At the PBEsol on HSE06 geometries level, substitutional Si next to a vacancy in cubic diamond (C) (charge 0, spin 1, about D3d symmetry, nucleus: C with 4 C at 1.53 to 1.55 Å, 2.46 Å from the atom with the most spin, mean of 12 alike) shows a carbon-13 contact hyperfine coupling of 3.17 MHz, a ¹³C anisotropic hyperfine parameter b (A∥ = a + 2b) of 1.30 MHz and a net spin within the atom's Voronoi cell of 0.018 electrons.
At the DFT-HSE06 level, B substituting for C next to S substituting for C in 4H-SiC [P6₃mc, #186] (4H polytype, charge 0, spin 1/2, on the hexagonal site of C and the quasi-cubic site of C, about C1 symmetry, nucleus: C with 4 Si at 1.88 to 1.89 Å, 3.56 Å from the atom with the most spin) (remark: probably depends on the cell's size) shows a carbon-13 contact hyperfine coupling of 27.6 MHz, a ¹³C anisotropic hyperfine parameter b (A∥ = a + 2b) of 0.16 MHz, a net spin within the atom's Voronoi cell of 0.005 electrons and a l = 0 projected spin population in the atom's PAW sphere of 0.004 electrons.